crystal  space group  system  functional  remark  result
alpha-Al2O3  #167  Ni-on-Al substitution (NiAl), M_tot = 2 μ_B at q = -1, M_tot = 1 μ_B at q = -2  DD-r2SCAN  -  mass-weighted displacement ΔQ between the charge states (-1/-2) 2.38 amu^½ Å; largest displacement of an atom between the charge states (-1/-2) 0.25 Å
hexagonal GaN  -  Be–Ca complex (BeGa–CaGa), M_tot = 1 μ_B at q = +1, M_tot = 0 μ_B at q = 0  HISS  -  mass-weighted displacement ΔQ between the charge states (+1/0) 1.99 amu^½ Å; largest displacement of an atom between the charge states (+1/0) 0.16 Å
β-Si3N4  P63/m  C on Si's site next to a vacancy of N, on the N site with 3 Si neighbours at a mean 1.74 Å, net spin 0 μB at charge -1 and 1 μB at charge -2, in a metastable form at charge -2  DFT-r2SCAN  -  mass-weighted displacement ΔQ between the charge states (-1/-2) 1.98 amu^½ Å; largest displacement of an atom between the charge states (-1/-2) 0.26 Å
interstitial O atom close to the interface of amorphous Al2O3 with single-layer MoS2  -  interface 1, 2.1 Å into a-Al2O3, bonds to 1 Al + 1 O (q = +2) and to 2 Al + 1 H (q = -2)  HSE06+D3(BJ)  one site in one model; the defect moves or rebonds away from this site; this method missed its lab check; includes rebonding  mass-weighted displacement ΔQ between the charge states (0/-2) 9.9 amu^½ Å
zinc blende GaAs  #216  Te–vacancy complex (TeAs–VGa), M_tot = 2 μ_B at q = 0, M_tot = 1 μ_B at q = -1  DFT-HSE06  -  mass-weighted displacement ΔQ between the charge states (0/-1) 3.02 amu^½ Å; largest displacement of an atom between the charge states (0/-1) 0.12 Å
cubic BAs  #216  Ti-on-B substitution (TiB), total magnetic moment 0 μB for q = +1 and 1 μB for q = 0, metastable configuration at q = 0  DD-r2SCAN  it has rearranged away from the named sites  mass-weighted displacement ΔQ between the charge states (+1/0) 2.34 amu^½ Å; largest displacement of an atom between the charge states (+1/0) 0.30 Å
β-Ga2O3  #12  S-on-O substitution (SO), O site with 3 Ga ligands, mean bond length 1.91 Å, net spin moment 1 μB when the charge is +3 and 0 μB when it is +2  HISS  one charge is never the lowest (negative U)  mass-weighted displacement ΔQ between the charge states (+3/+2) 3.07 amu^½ Å; largest displacement of an atom between the charge states (+3/+2) 0.18 Å
ordered Hf0.5Zr0.5O2  #7  Si–vacancy complex (SiHf–VO), on the O sublattice with 2 Hf and 1 Zr neighbours, average bond length 2.11 Å, total magnetization 0 μB for q = 0 and 1 μB for q = -1, in a metastable structure at q = -1  DFT-HSE06  it has rearranged away from the named sites  mass-weighted displacement ΔQ between the charge states (0/-1) 2.02 amu^½ Å; largest displacement of an atom between the charge states (0/-1) 0.18 Å
bixbyite In2O3  #206  As-on-O substitution (AsO), M_tot = 1 μ_B at q = +4, M_tot = 0 μ_B at q = +3  DFT-r2SCAN  it has rearranged away from the named sites; one charge is never the lowest (negative U)  mass-weighted displacement ΔQ between the charge states (+4/+3) 4.39 amu^½ Å; largest displacement of an atom between the charge states (+4/+3) 0.29 Å
diamond cubic Si  -  Al–S complex (AlSi–SSi), M_tot = 0 μ_B at q = +1, M_tot = 1 μ_B at q = 0  HISS  -  mass-weighted displacement ΔQ between the charge states (+1/0) 2.63 amu^½ Å; largest displacement of an atom between the charge states (+1/0) 0.28 Å
rhombohedral LaAlO3  R-3c  Sr on La's site, net spin 1 μB at charge 0 and 0 μB at charge -1  HISS  -  mass-weighted displacement ΔQ between the charge states (0/-1) 2.98 amu^½ Å; largest displacement of an atom between the charge states (0/-1) 0.13 Å
baddeleyite (ZrO2)  -  Mg-on-Zr substitution (MgZr), M_tot = 1 μ_B at q = +1, M_tot = 0 μ_B at q = 0  HISS  the same atoms are lower as another defect  mass-weighted displacement ΔQ between the charge states (+1/0) 2.51 amu^½ Å; largest displacement of an atom between the charge states (+1/0) 0.22 Å
near-interfacial V_Ge center in a HfO2-on-Ge(001) stack  -  0.5 Å into the Ge from interface 1, the upper (001) face of Ge against HfO2, at a site bonded to 2 Ge + 2 O  DFT-HSE06  one site in one model; one charge is only metastable; includes a wider rearrangement of the stack; not converged with the cell's size; this method missed its lab check; includes rebonding  mass-weighted displacement ΔQ between the charge states (-1/-4) 36.0 amu^½ Å
wurtzite AlN  -  Ca–vacancy complex (CaAl–VN), M_tot = 1 μ_B at q = -1, M_tot = 0 μ_B at q = -2  DFT-r2SCAN  -  mass-weighted displacement ΔQ between the charge states (-1/-2) 1.32 amu^½ Å; largest displacement of an atom between the charge states (-1/-2) 0.11 Å
zinc blende GaP  -  P-site vacancy (VP), M_tot = 0 μ_B at q = +3, M_tot = 1 μ_B at q = +2  DFT-r2SCAN  one charge is never the lowest (negative U); one charge would lose its carrier to a band  mass-weighted displacement ΔQ between the charge states (+3/+2) 4.28 amu^½ Å; largest displacement of an atom between the charge states (+3/+2) 0.26 Å
HfO2  Pca21  interstitial O, net spin 0 μB at charge +2 and 1 μB at charge +1, in a metastable form at charge +1  DFT-r2SCAN  one charge is never the lowest (negative U)  mass-weighted displacement ΔQ between the charge states (+2/+1) 4.07 amu^½ Å; largest displacement of an atom between the charge states (+2/+1) 0.36 Å